Calculated properties

ZnSrSi in I4$_1$md | DFT-HSE06 | D(E) averaged from about 0.2 eV below to about 0.2 eV above E$_F$ 0.323 states/eV per atom